Computed values

DFT-r2SCAN run on langbeinite-type Cs2Mg2W3O12 finished: incompressibility = 44 GPa
DFT-r2SCAN run on trigonal Pd1 Tc2 Zr3 (P-3m1) finished: incompressibility = 172 GPa
r2SCAN+rVV10 run on rhombohedral As3 Sb4 (R-3m) finished: incompressibility = 42 GPa
r2SCAN+U run on triclinic Ag1 O12 Ru2 V3 (P-1) finished: incompressibility = 85 GPa
DFT-r2SCAN run on orthorhombic B1 Cu1 S1 Se1 (I2_12_12_1) finished: incompressibility = 109 GPa
DFT-r2SCAN run on Pt2MnSi (Cmcm) finished: incompressibility = 185 GPa
DFT-r2SCAN run on orthorhombic Ga1 S3 Sc4 (Cmmm) finished: incompressibility = 92 GPa
r2SCAN+U run on ZnCr3(SO4)6 (R3) finished: incompressibility = 59 GPa